First-principles data

At the PBEsol on rescaled r2SCAN geometries level, (111) cleavage through a layer of substitutional Al on Cu sites in Cu (space group Fm3̄m, #225) (6.03 Al per nm² or 1 per 3 primitive cells of the plane, neutral cell, cut between atomic planes 2.06 Å apart) (remark: not checked against measurements) shows a change in unrelaxed cleavage energy per Al atom with respect to the pristine crystal of -0.25 eV, a rigid-block cohesive strength estimated at the separation of maximum traction in r2SCAN of 22.2 GPa and a peak traction change Δσ_max/σ_max,0 relative to the pure crystal (estimated at the r²SCAN peak opening) of -6.4 %.